1. C24H26O6S2 [P-1]: r²SCAN+rVV10 field gradient Vzz (S) -20.3 ×10²¹ V/m², field gradient's asymmetry (S) 0.36, quadrupole coupling size (S) 34.1 MHz, highest NQR line (S) 17.4 MHz
2. beta-Zn2SeO3Cl2: r²SCAN+rVV10 field gradient Vzz (Se) -35.7 ×10²¹ V/m², field gradient's asymmetry (Se) 0.07
3. AgPt2Ba2 [No. 71]: r²SCAN field gradient Vzz (Ba) 9.36 ×10²¹ V/m², field gradient's asymmetry (Ba) 0.83, quadrupole coupling size (Ba) 53.4 MHz, highest NQR line (Ba) 29.6 MHz, field gradient Vzz (Ag) -16.7 ×10²¹ V/m², field gradient's asymmetry (Ag) 0.68
4. Sc6Te2S [C2/m]: r²SCAN field gradient Vzz (Te) -10.7 ×10²¹ V/m², field gradient's asymmetry (Te) 0.05, field gradient Vzz (S) -1.34 ×10²¹ V/m², field gradient's asymmetry (S) 0.27, quadrupole coupling size (S) 2.25 MHz, highest NQR line (S) 1.14 MHz
5. Zn3Sc [No. 63]: r²SCAN field gradient Vzz (Sc) -1.80 ×10²¹ V/m², field gradient's asymmetry (Sc) 0.11, quadrupole coupling size (Sc) 9.57 MHz, highest NQR line (Sc) 2.05 MHz
6. Eu2ThH8 [Immm]: r²SCAN field gradient Vzz (Eu) 4.48 ×10²¹ V/m², field gradient's asymmetry (Eu) 0.19, quadrupole coupling size (Eu) 97.7 MHz, highest NQR line (Eu) 29.1 MHz, field gradient Vzz (Th) -6.90 ×10²¹ V/m², field gradient's asymmetry (Th) 0.27
7. Zn3PdZr4 [No. 123]: r²SCAN field gradient Vzz (Pd) -6.96 ×10²¹ V/m², field gradient's asymmetry (Pd) 0.00, quadrupole coupling size (Pd) 111 MHz, highest NQR line (Pd) 33.3 MHz
8. Tl3LiCl6 [No. 14]: r²SCAN+rVV10 field gradient Vzz (Li) 0.016 ×10²¹ V/m², field gradient's asymmetry (Li) 0.60, quadrupole coupling size (Li) 0.016 MHz, highest NQR line (Li) 0.008 MHz
9. CsKPbO3 [C2/c]: r²SCAN field gradient Vzz (Cs) 8.89 ×10²¹ V/m², field gradient's asymmetry (Cs) 0.49, quadrupole coupling size (Cs) 0.737 MHz, highest NQR line (Cs) 0.154 MHz, field gradient Vzz (K) 1.97 ×10²¹ V/m², field gradient's asymmetry (K) 0.66
10. Li2CsI3 [No. 63]: r²SCAN+rVV10 field gradient Vzz (Cs) 2.88 ×10²¹ V/m², field gradient's asymmetry (Cs) 0.76, quadrupole coupling size (Cs) 0.239 MHz, highest NQR line (Cs) 0.048 MHz, field gradient Vzz (Li) -0.053 ×10²¹ V/m², field gradient's asymmetry (Li) 0.90
11. Ru6Nb3Ta [No. 11]: r²SCAN field gradient Vzz (Ta) -5.83 ×10²¹ V/m², field gradient's asymmetry (Ta) 0.48, quadrupole coupling size (Ta) 447 MHz, highest NQR line (Ta) 93.5 MHz
12. Mg3SrCs4F12 [No. 166]: r²SCAN field gradient Vzz (Sr) 1.30 ×10²¹ V/m², field gradient's asymmetry (Sr) 0.00, quadrupole coupling size (Sr) 9.61 MHz, highest NQR line (Sr) 1.60 MHz
13. Na2TeCl5 [Cmcm]: r²SCAN+rVV10 field gradient Vzz (Na) -0.52 ×10²¹ V/m², field gradient's asymmetry (Na) 0.08, quadrupole coupling size (Na) 1.30 MHz, highest NQR line (Na) 0.649 MHz, field gradient Vzz (Te) -92.3 ×10²¹ V/m², field gradient's asymmetry (Te) 0.04
14. HfSc4N4 [No. 87]: r²SCAN field gradient Vzz (Sc) 1.13 ×10²¹ V/m², field gradient's asymmetry (Sc) 0.76, quadrupole coupling size (Sc) 5.99 MHz, highest NQR line (Sc) 1.20 MHz, field gradient Vzz (Hf) 48.8 ×10²¹ V/m², field gradient's asymmetry (Hf) 0.00
15. Bi2RuZr3Sc3 [No. 189]: r²SCAN field gradient Vzz (Bi) -2.05 ×10²¹ V/m², field gradient's asymmetry (Bi) 0.00, quadrupole coupling size (Bi) 20.9 MHz, highest NQR line (Bi) 3.48 MHz
16. CaSrCs2I6 [No. 225]: r²SCAN+rVV10 field gradient Vzz (Cs) 0.00 ×10²¹ V/m², field gradient Vzz (Sr) 0.00 ×10²¹ V/m², field gradient Vzz (Ca) 0.00 ×10²¹ V/m², field gradient Vzz (I) 9.89 ×10²¹ V/m², field gradient's asymmetry (I) 0.00, quadrupole coupling size (I) 165 MHz
17. Mn3Ni12Zn [P4/mmm]: r²SCAN field gradient Vzz (Zn) 0.24 ×10²¹ V/m², field gradient's asymmetry (Zn) 0.00, quadrupole coupling size (Zn) 0.718 MHz, highest NQR line (Zn) 0.216 MHz
18. AlZnFe4 [No. 63]: r²SCAN field gradient Vzz (Zn) 4.26 ×10²¹ V/m², field gradient's asymmetry (Zn) 0.65, quadrupole coupling size (Zn) 12.6 MHz, highest NQR line (Zn) 3.52 MHz, field gradient Vzz (Al) -1.05 ×10²¹ V/m², field gradient's asymmetry (Al) 0.52
19. Ni8PdPt6 [C2/m]: r²SCAN field gradient Vzz (Pd) 3.37 ×10²¹ V/m², field gradient's asymmetry (Pd) 0.18, quadrupole coupling size (Pd) 53.8 MHz, highest NQR line (Pd) 16.0 MHz
20. CrTeSe4 [P2/m]: r²SCAN+rVV10 field gradient Vzz (Cr) 0.72 ×10²¹ V/m², field gradient's asymmetry (Cr) 0.38, quadrupole coupling size (Cr) 2.60 MHz, highest NQR line (Cr) 1.33 MHz, field gradient Vzz (Te) 6.00 ×10²¹ V/m², field gradient's asymmetry (Te) 0.45
21. Zr2PuNa2Te6 [No. 12]: r²SCAN+rVV10 field gradient Vzz (Na) 0.10 ×10²¹ V/m², field gradient's asymmetry (Na) 0.73, quadrupole coupling size (Na) 0.256 MHz, highest NQR line (Na) 0.139 MHz, field gradient Vzz (Zr) -2.52 ×10²¹ V/m², field gradient's asymmetry (Zr) 0.25
22. PaBiY2O8 [No. 10]: r²SCAN field gradient Vzz (Pa) 37.8 ×10²¹ V/m², field gradient's asymmetry (Pa) 0.39
23. AuAg4Ca [No. 216]: r²SCAN field gradient Vzz (Ca) 0.00 ×10²¹ V/m², field gradient Vzz (Ag) -10.8 ×10²¹ V/m², field gradient's asymmetry (Ag) 0.00, field gradient Vzz (Au) 0.00 ×10²¹ V/m²
24. MoW2Te2S4 [No. 187]: r²SCAN+rVV10 field gradient Vzz (Te) -19.2 ×10²¹ V/m², field gradient's asymmetry (Te) 0.00